Computed values

r²SCAN gives a Zn atom (neighbours O at 1.89, 1.94 and 2.16 Å; H at 1.82 Å; nearest metal Zn at 2.83 Å; 1.82 Å from the defect) at an O vacancy holding two H (charge 0; as two H on metals; the missing O was bonded to 1 In and 3 Zn; nearest metals Zn at 1.9 Å, In at 2.0 Å, Zn at 2.1 Å, Zn at 2.9 Å and Zn at 3.1 Å) in amorphous InGaZnO4 of low density (4.75 g/cm³) (remark: not checked against measurements; a learned potential made the glass; with the core hole its sign may differ) an initial-state contribution to the Zn 1s binding energy shift from the average over Zn atoms in the defect-free film of 0.77 eV and a change in the atom's initial-state Zn 1s binding energy on introducing the defect of 0.55 eV.
r²SCAN predicts that a Zn atom (neighbours O at 1.93, 1.96, 1.96 and 2.06 Å; nearest metal Zn at 2.63 Å; 2.61 Å from the defect) at interstitial H (charge +1; as a hydroxyl; nearest metals Zn at 2.4 Å, Zn at 2.5 Å, Zn at 2.6 Å, In at 2.7 Å and Zn at 2.8 Å) in amorphous indium-zinc oxide (1:3 In:Zn) (remark: not checked against measurements; a learned potential made the glass; includes a lasting rearrangement of the glass; without the cell's charged background, about 0.2 eV higher per unit of positive charge; with the core hole its sign may differ) has an initial-state contribution to the Zn 1s binding energy shift from the average over Zn atoms in the defect-free film of -0.24 eV and a change in the atom's initial-state Zn 1s binding energy on introducing the defect of -0.57 eV.